Simulation summary

- CH3C(C)C(CH)CH3 adsorbed on Al/Ru-terminated RuAl(110): rev-vdW-DF2 d(C_ads–Ru_surf), shortest 2.01 Å, d(C_ads–Al_surf), shortest 2.10 Å, d(H_ads–Ru_surf), shortest 1.92 Å, longest C-C bond length in the adsorbate 1.50 Å, adsorbate C–H bond length 1.18 Å
- CH3 adsorbed on Ru(0001) precovered with 11.8 O per nm², 1.02 nm² cell: rev-vdW-DF2 d(C_ads–Ru_surf), shortest 2.15 Å, adsorbate C–H bond length 1.10 Å